DFT results

Al(CH<sub>3</sub>)<sub>3</sub>* → Al(CH<sub>3</sub>)<sub>2</sub>* + CH<sub>3</sub>* on Al-terminated Al<sub>3</sub>Ti(110) by harmonic transition-state theory on optB88-vdW//rev-vdW-DF2 (remark: the same calculation in rev-vdW-DF2 missed its lab check on barriers; no saddle, as the path falls straight to the products; further bonds break past the saddle) -> log10 of the forward rate constant in s⁻¹ (200 °C) 13.0, log10 of the forward rate constant in s⁻¹ (300 °C) 13.1, log10 of the forward rate constant in s⁻¹ (400 °C) 13.1, log10 of the backward rate constant in s⁻¹ (300 °C, per site at unit coverages) 10.1, log10 of the reaction probability per collision from the gas (300 °C) 0.0
a 5-atom Ag cluster on TiN(111), with a full layer of NH in the places of the next N, lowest form found, unreacted with the surface by DFT (PBEsol) (remark: the same calculation in r2SCAN+rVV10 missed its lab check; a larger cell may hold a lower, longer shape; an idealized termination) -> binding energy per atom against isolated adatoms (positive if bound) 1.01 eV, energy to detach one atom as an isolated adatom 1.35 eV, energy per atom relative to the bulk metal 1.37 eV, binding energy per atom against free atoms (positive if bound) 1.72 eV, energy to split into adsorbed clusters of 3 and 2 atoms 1.18 eV
Sn(OtBu)4 adsorbed on α-cristobalite SiO2(101) with 4.9 single silanols per nm², 0.61 intact molecules per nm² by r2SCAN+rVV10 -> deformation energy of the surface 0.33 eV, deformation energy of the adsorbate 0.24 eV, interaction energy of the deformed adsorbate and surface -1.78 eV, nonlocal dispersion term of the adsorption energy -0.67 eV
4-layer stack of H-MoTe2 in AbA BcB CaC AbA stacking, notation starts at the bottom, capitals mark anions, subject to a perpendicular field D/ε0, positive when directed upward, structure kept fixed, step is the potential change from the lower vacuum to the upper, net of the bare applied-field drop by rev-vdW-DF2 (remark: not checked against measurements) -> electrostatic potential step at 2 V/nm 4943.3 mV
CuAl2-type Zr<sub>2</sub>Ni, r2SCAN-relaxed structure by hybrid DFT (HSE06) -> product ρλ of resistivity and mean free path (constant mean free path, along a) 14.8 ×10⁻¹⁶ Ω m², product ρλ of resistivity and mean free path (constant mean free path, along c) 19.1 ×10⁻¹⁶ Ω m², product ρλ of resistivity and mean free path (constant mean free path, from the conductivity's mean over directions) 16.0 ×10⁻¹⁶ Ω m²
perovskite SrTiO3 with 4 Ba for Sr in 8 formula units, one quasi-random cell, (111) film at +2% biaxial strain, space group Cc, pseudocubic axes a ≤ b ≤ c, single domain at 0 K and fixed strain by DFT (PBEsol) (remark: the same calculation in r2SCAN+rVV10 missed its lab check; for one orientation of the dopants; the cell is polar, so this may be a frozen ferroelectric's response; omits the quantum motion that keeps real SrTiO3 non-polar) -> permittivity between fields of ±1 MV/cm (normal to the film) 58.0, polarization induced by 1 MV/cm (normal to the film, in the stiffer sense) 4.98 μC/cm², energy density stored at 1 MV/cm (normal to the film, in the stiffer sense) 2.47 J/cm³
thermal ALD of IrAl on Al/Ir-terminated IrAl(110) from Ir(CH2CHCH2)(CO)3, then AlH(CH3)2, doses: 10 Pa for 2 s then 100 Pa for 10 s, with 5 s purges by a mean-field microkinetic model on optB88-vdW//rev-vdW-DF2 (worse than guessing on published processes) (remark: this model missed its lab check; growth from the precursor alone may be false; the model has no sink for the precursor's carbon, so any that stays limits growth; unlimited, CVD-like growth from an endless supply of gas, off the film's composition, with solid C favoured; the co-reactant alone keeps depositing its own metal) -> net Al growth per cycle (300 °C) 1.2 atoms/nm², net Ir growth per cycle (300 °C) 0.20 atoms/nm²
reaction Ta((CH3)3CN)(N(CH3)2)2(NH)* → Ta((CH3)3CN)(HN(CH3)2)(N(CH3)2)N* on N-terminated ε-TaN(10-11) by rev-vdW-DF2 (remark: this method missed its lab check) -> activation barrier from the adsorbed reactant 1.13 eV
Si vacancy on the Si-terminated (111) surface of CsCl-type OsSi, most stable termination, unreconstructed by RPBE + transition-state theory with r2SCAN vibrations (remark: the same calculation in r2SCAN missed its lab check on pure metals' adatoms; this ideal face wouldn't be stable in equilibrium) -> log10 of the defect's own diffusion coefficient in cm²/s at 300 °C -5.1, log10 of the surface mass-transport diffusivity δD in cm³/s at 100 °C (stoichiometric crystal) -37.6, log10 of the surface mass-transport diffusivity δD in cm³/s at 300 °C (stoichiometric crystal) -27.7, log10 of the surface mass-transport diffusivity δD in cm³/s at 400 °C (stoichiometric crystal) -25.0
gaseous Mg(SH), name: (sulfanyl)magnesium by r2SCAN-D4//ωB97X-D3(BJ) (remark: not checked against measurements) -> vertical ionization energy 7.39 eV, adiabatic ionization energy 7.37 eV, vertical electron affinity 1.15 eV, adiabatic electron affinity 1.26 eV, anion vertical detachment energy 1.31 eV
amorphous 2:1:2 indium-gallium-zinc oxide, O atom (bonded to 2 In and 2 Zn at 1.94 to 2.23 Å), quenched, defect-free, sample ID 4 by HSE06 on r2SCAN geometries (remark: such values missed their lab check; a learned potential made the glass) -> quadrupole coupling C_Q of ¹⁷O 1.71 MHz
aqueous [Zn(C2H4NO2)(H2O)4]⁺, octahedral, singlet, ligand bound by 1 amine N and 1 carboxyl O; ligand, in any protonation state: glycinate by B3LYP-D4/C-PCM with no outer waters -> bond length from Zn to the ligand's carboxyl O 2.072 Å, bond length from Zn to the ligand's amine N 2.111 Å, shortest bond length from Zn to water 2.142 Å, longest bond length from Zn to water 2.188 Å
gaseous HfF(NH3), name: amminefluorohafnium by ωB97M-V//ωB97X-D3(BJ) (remark: not checked against measurements) -> vertical electron affinity -0.03 eV
amorphous InGaZnO4 (cooled at 270 K/ps), Ga atom (bonded to 4 O; 2.34 Å from the defect) at interstitial H (charge -1; as a hydroxyl; nearest metals Ga at 2.3 Å, Ga at 2.8 Å, In at 3.3 Å, In at 3.3 Å and In at 3.6 Å) by DFT (r2SCAN) (remark: not checked against measurements; a learned potential made the glass; metals trap two of the electrons, and in HSE06 such forms are almost never as stable as charge +1; without the cell's charged background, about 0.2 eV higher per unit of positive charge; with the core hole its sign may differ) -> initial-state Ga 1s binding-energy shift (relative to its element's mean in the defect-free film) -0.22 eV, initial-state Ga 1s binding-energy shift (relative to the same atom without the defect) -0.09 eV
Σ39 (752)[-111] symmetric tilt grain boundary in bcc Mo by RPBE (remark: the same calculation in r2SCAN missed its lab check) -> grain boundary energy 1.880 J/m²
entrance-channel complex of the gas-phase NiCl<sub>2</sub> + NH<sub>3</sub> → NiH(NH<sub>2</sub>)Cl<sub>2</sub> oxidative addition, spin triplet by PW6B95-D3(BJ)//ωB97X-D3(BJ) (remark: not checked against measurements) -> enthalpy at 298 K relative to the separated reactants -116.3 kJ/mol
amorphous 2:1:1 indium-gallium-zinc oxide, O atom (bonded to 2 In and 1 Ga at 1.85 to 2.09 Å), quenched, defect-free, sample ID 6 by r2SCAN with semicore states (remark: such values missed their lab check; a learned potential made the glass) -> quadrupole coupling C_Q of ¹⁷O 4.57 MHz
clean AlN(10-10), reaction NH3(g) → NH2* + H* (dissociative adsorption; NH2 goes to the Al atom and H to the N atom) at two top atoms that surface each other across a trough (bare Al and bare N), 1.23 nm² cell by r2SCAN+rVV10 -> Bader charge of the reacting Al atom at the transition state 2.50 e, Bader charge of the reacting H atom at the transition state 0.50 e
RuAl in No. 221, Zn diffusion via vacancies, at an Al lattice site with a paired Al vacancy, rich limits bounded by the pure elements or by spontaneously forming vacancies, no competing compounds included by PBEsol on r2SCAN geometries (remark: the same calculation in r2SCAN missed its lab check; a structure wasn't relaxed in its final electronic state; an upper bound; the vacancy wasn't relaxed in its final electronic state; diffusion in real samples may be far faster) -> activation energy of diffusion with equilibrium vacancies (Ru-rich) 5.65 eV, activation energy of diffusion with equilibrium vacancies (Al-rich) 6.91 eV
Langmuir–Hinshelwood step H<sub>2</sub>O* + Cl* → HCl* + OH* on the Ni-terminated (100) face of δ-Ni<sub>2</sub>Si (lattice parameters b < a < c) by harmonic transition-state theory on rev-vdW-DF2 (remark: this method missed its lab check on barriers; a lower minimum lies just before the saddle) -> log10 of the forward rate constant in s⁻¹ (200 °C, per site at unit coverages) 5.3, log10 of the forward rate constant in s⁻¹ (300 °C, per site at unit coverages) 6.7, log10 of the forward rate constant in s⁻¹ (400 °C, per site at unit coverages) 7.4
the gas-phase ion-pair formation e⁻ + Mn(O2CH) → Mn⁺ + O2CH⁻ + e⁻ by PBE0-D3(BJ)//ωB97X-D3(BJ) (remark: not checked against measurements) -> thermochemical threshold energy at 0 K 7.65 eV
amorphous Al<sub>2</sub>O<sub>3</sub> surface bearing 7.2 OH groups per nm², reaction Mo(MeCp)(CO)2(NO) → Mo(MeCp)(CO)(NO)* + CO (Mo(MeCp)(CO)2(NO) = dicarbonyl(methylcyclopentadienyl)(nitrosyl)molybdenum) at a full inhibitor layer of acetic acid (bound by AcOH + OH* → C2H3O2* + H2O; 5.4 per nm²), less one molecule per cell,, surface cell area 1.11 nm² by rev-vdW-DF2//r2SCAN+rVV10 (remark: not checked against measurements; one patch of a glass that a learned potential made; the reference layer relaxed to a lower form; the slab has a lower form) -> transition-state energy (relative to the separated reactants) 2.43 eV, activation barrier (from the adsorbed state) 3.21 eV, shift of the transition-state energy by the inhibitor (inhibited less uninhibited surface, each at its best site) 2.09 eV, reaction energy (from the separated reactants to the adsorbed products) 1.47 eV, reaction energy (from the separated reactants to the separated products) 1.64 eV
gas-phase dissociative ionization e⁻ + Ti(NMe2)(OH) → Ti(NMe2) + OH⁺ + 2 e⁻ by r2SCAN-D4//ωB97X-D3(BJ) (remark: not checked against measurements; a ground state's spin is unsure) -> thermochemical threshold energy at 0 K 18.20 eV
gas-phase reaction HfCl3(NHMe) → HfHCl3 + HN=CH2 by ωB97M-V//PBE0-D3(BJ) (remark: not checked against measurements; the saddle lies below the separated products) -> activation enthalpy at 298 K (one step) 184.4 kJ/mol, Gibbs energy of activation at 298 K and 1 bar (one step) 188 kJ/mol, Gibbs energy of activation at 500 K and 1 bar (one step) 190 kJ/mol, Gibbs energy of activation at 700 K and 1 bar (one step) 191 kJ/mol